r2SCAN gives a Ga atom (bonded to 4 O; 3.14 Å from the defect) at interstitial H (charge -1; as H on metal; nearest metals Ga at 1.7 Å, In at 2.0 Å, In at 2.7 Å, Ga at 3.1 Å and Ga at 3.1 Å) in InGaZnO4 (amorphous, quench rate = 270 K/ps) (remark: not checked against measurements; a learned potential made the glass; usually not the lowest form at this charge; without the cell's charged background, about 0.2 eV higher per unit of positive charge; with the core hole its sign may differ) a Ga 1s XPS binding energy shift (initial-state approximation) referenced to the mean of all Ga sites in the defect-free film of 0.16 eV and a change in the atom's initial-state Ga 1s binding energy on introducing the defect of -0.07 eV. r2SCAN predicts that a Ga atom (neighbours O at 1.87, 1.89, 2.01 and 2.04 Å; H at 1.65 Å; nearest metal Ga at 2.79 Å; 1.65 Å from the defect) at an O vacancy holding one H (charge +1; as H on metal; the missing O was bonded to 3 Ga; nearest metals Ga at 1.8 Å, Ga at 2.0 Å, Ga at 2.9 Å, Ga at 3.0 Å and Ga at 3.4 Å) in non-crystalline Ga2O3 (remark: not checked against measurements; a learned potential made the glass; without the cell's charged background, about 0.2 eV higher per unit of positive charge; with the core hole its sign may differ) has a Ga 1s XPS binding energy shift (initial-state approximation) referenced to the mean of all Ga sites in the defect-free film of 0.21 eV and a change in the atom's initial-state Ga 1s binding energy on introducing the defect of 0.33 eV. r2SCAN gives a Ga atom (neighbours O at 1.81, 1.83 and 1.86 Å; H at 1.66 Å; nearest metal Zn at 3.02 Å; 1.63 Å from the defect) at an O vacancy holding one H (charge +1; as H on metal; the missing O was bonded to 1 In, 1 Ga and 1 Zn; nearest metals Ga at 1.6 Å, Zn at 2.0 Å, In at 2.4 Å, Zn at 3.5 Å and Zn at 3.7 Å) in amorphous InGaZnO_x (In/Ga/Zn molar ratio 2/1/2) (remark: not checked against measurements; a learned potential made the glass; without the cell's charged background, about 0.2 eV higher per unit of positive charge; with the core hole its sign may differ) a Ga 1s XPS binding energy shift (initial-state approximation) referenced to the mean of all Ga sites in the defect-free film of 0.60 eV and a change in the atom's initial-state Ga 1s binding energy on introducing the defect of 0.69 eV. r2SCAN predicts that a Ga atom (bonded to 5 O; 3.62 Å from the defect) at interstitial H (charge -1; as a hydroxyl; nearest metals In at 2.6 Å, In at 2.6 Å, Zn at 2.7 Å, In at 2.8 Å and In at 2.8 Å) in amorphous In-Ga-Zn oxide (In:Ga:Zn = 4:1:1) (remark: not checked against measurements; a learned potential made the glass; metals trap two of the electrons, and in HSE06 such forms are almost never as stable as charge +1; without the cell's charged background, about 0.2 eV higher per unit of positive charge; with the core hole its sign may differ) has a Ga 1s XPS binding energy shift (initial-state approximation) referenced to the mean of all Ga sites in the defect-free film of -0.18 eV and a change in the atom's initial-state Ga 1s binding energy on introducing the defect of -0.09 eV. r2SCAN gives a Ga atom (bonded to 4 O; 2.63 Å from the defect) at interstitial H (charge -1; as a hydroxyl; nearest metals Ga at 2.6 Å, In at 2.6 Å, Ga at 2.6 Å, In at 2.7 Å and Ga at 3.1 Å) in amorphous InGaZnO_x (In/Ga/Zn molar ratio 2/2/1) (remark: not checked against measurements; a learned potential made the glass; it may ionize in a larger cell; metals trap two of the electrons, and in HSE06 such forms are almost never as stable as charge +1; without the cell's charged background, about 0.2 eV higher per unit of positive charge; with the core hole its sign may differ) a Ga 1s XPS binding energy shift (initial-state approximation) referenced to the mean of all Ga sites in the defect-free film of 0.47 eV and a change in the atom's initial-state Ga 1s binding energy on introducing the defect of 0.45 eV. r2SCAN gives a Ga atom (with a share of the trapped electrons; neighbours O at 1.84, 1.86 and 1.99 Å; nearest metal Ga at 2.47 Å; 1.64 Å from the defect) at an O vacancy (charge 0; the missing O was bonded to 3 Ga; nearest metals Ga at 1.6 Å, Ga at 1.6 Å, Ga at 2.4 Å, Ga at 3.2 Å and Zn at 3.4 Å) in amorphous In-Ga-Zn oxide (In:Ga:Zn = 1:2:1) (remark: not checked against measurements; a learned potential made the glass; with the core hole its sign may differ) a Ga 1s XPS binding energy shift (initial-state approximation) referenced to the mean of all Ga sites in the defect-free film of -0.11 eV and a change in the atom's initial-state Ga 1s binding energy on introducing the defect of 0.18 eV. r2SCAN predicts that a Ga atom (bonded to 4 O; 3.14 Å from the defect) at an O vacancy (charge +2; the missing O was bonded to 3 Ga; nearest metals Ga at 2.0 Å, Ga at 2.2 Å, Ga at 2.4 Å, Zn at 3.1 Å and Ga at 3.1 Å) in amorphous gallium zinc oxide with an atomic Ga:Zn ratio of 2:1 (remark: not checked against measurements; a learned potential made the glass; without the cell's charged background, about 0.2 eV higher per unit of positive charge; with the core hole its sign may differ) has a Ga 1s XPS binding energy shift (initial-state approximation) referenced to the mean of all Ga sites in the defect-free film of 0.41 eV and a change in the atom's initial-state Ga 1s binding energy on introducing the defect of 0.66 eV. r2SCAN predicts that a Ga atom (bonded to 4 O; 3.01 Å from the defect) at an O vacancy holding one H (charge +1; as H on metal; the missing O was bonded to 2 In and 1 Ga; nearest metals Ga at 1.8 Å, In at 2.1 Å, In at 2.2 Å, Ga at 3.1 Å and Ga at 3.2 Å) in amorphous InGaZnO_x (In/Ga/Zn molar ratio 1/3/2) (remark: not checked against measurements; a learned potential made the glass; without the cell's charged background, about 0.2 eV higher per unit of positive charge; with the core hole its sign may differ) has a Ga 1s XPS binding energy shift (initial-state approximation) referenced to the mean of all Ga sites in the defect-free film of 0.20 eV and a change in the atom's initial-state Ga 1s binding energy on introducing the defect of 0.21 eV. r2SCAN predicts that a Ga atom (bonded to 5 O; 3.68 Å from the defect) at interstitial H (charge -1; as a hydroxyl; nearest metals In at 2.6 Å, In at 2.7 Å, Ga at 2.9 Å, Ga at 3.0 Å and Ga at 3.2 Å) in amorphous indium gallium oxide with an atomic In:Ga ratio of 1:2 (remark: not checked against measurements; a learned potential made the glass; metals trap two of the electrons, and in HSE06 such forms are almost never as stable as charge +1; includes a lasting rearrangement of the glass; without the cell's charged background, about 0.2 eV higher per unit of positive charge; with the core hole its sign may differ) has a Ga 1s XPS binding energy shift (initial-state approximation) referenced to the mean of all Ga sites in the defect-free film of 0.10 eV and a change in the atom's initial-state Ga 1s binding energy on introducing the defect of 0.08 eV. r2SCAN predicts that a Ga atom (neighbours O at 1.87, 1.87 and 1.89 Å; H at 1.56 Å; nearest metal Ga at 3.18 Å; 1.56 Å from the defect) at interstitial H (charge -1; as H on metal; nearest metals Ga at 1.6 Å, Ga at 2.5 Å, Ga at 2.5 Å, In at 2.9 Å and Ga at 3.2 Å) in amorphous indium gallium oxide with an atomic In:Ga ratio of 1:1 (remark: not checked against measurements; a learned potential made the glass; usually not the lowest form at this charge; without the cell's charged background, about 0.2 eV higher per unit of positive charge; with the core hole its sign may differ) has a Ga 1s XPS binding energy shift (initial-state approximation) referenced to the mean of all Ga sites in the defect-free film of -0.07 eV and a change in the atom's initial-state Ga 1s binding energy on introducing the defect of -0.15 eV. r2SCAN predicts that a Ga atom (bonded to 4 O; 2.99 Å from the defect) at interstitial H (charge -1; as H on metal; nearest metals Zn at 1.7 Å, Zn at 1.7 Å, In at 2.8 Å, Ga at 3.0 Å and Zn at 3.4 Å) in amorphous InGaZnO_x (In/Ga/Zn molar ratio 1/1/4) (remark: not checked against measurements; a learned potential made the glass; usually not the lowest form at this charge; without the cell's charged background, about 0.2 eV higher per unit of positive charge; with the core hole its sign may differ) has a Ga 1s XPS binding energy shift (initial-state approximation) referenced to the mean of all Ga sites in the defect-free film of 0.03 eV and a change in the atom's initial-state Ga 1s binding energy on introducing the defect of -0.04 eV. r2SCAN predicts that a Ga atom (bonded to 4 O; 2.80 Å from the defect) at an O vacancy holding two H (charge +2; as one H on metal and a hydroxyl; the missing O was bonded to 3 Ga; nearest metals Ga at 2.0 Å, Ga at 2.2 Å, Ga at 2.6 Å, Ga at 3.2 Å and Ga at 3.4 Å) in amorphous In-Ga oxide (In:Ga = 1:5) (remark: not checked against measurements; a learned potential made the glass; without the cell's charged background, about 0.2 eV higher per unit of positive charge; with the core hole its sign may differ) has a Ga 1s XPS binding energy shift (initial-state approximation) referenced to the mean of all Ga sites in the defect-free film of 0.46 eV and a change in the atom's initial-state Ga 1s binding energy on introducing the defect of 0.20 eV.